{"formula": "TaNbNi10", "sg": "P-1", "xc": "r2SCAN", "mean nearest-neighbour (NN) distance of niobium for a coordination number of 12 [Å]": 2.552}
{"formula": "NbV3Cu8", "sg": "C2/m", "xc": "r2SCAN", "mean nearest-neighbour (NN) distance of niobium for a coordination number of 12 [Å]": 2.644, "mean nearest-neighbour (NN) distance of vanadium for a coordination number of 12 [Å]": 2.596}